{"formula": "[Cu(NH3)(OH)(H2O)3]⁺ cation in water", "case": "square pyramidal, doublet", "xc": "ωB97M-V/SMD//B3LYP-D4 with no outer waters", "Wiberg bond order from Cu to ammonia": 0.26, "Wiberg bond order from Cu to hydroxide": 0.35, "lowest Wiberg bond order from Cu to water": 0.06, "highest Wiberg bond order from Cu to water": 0.14}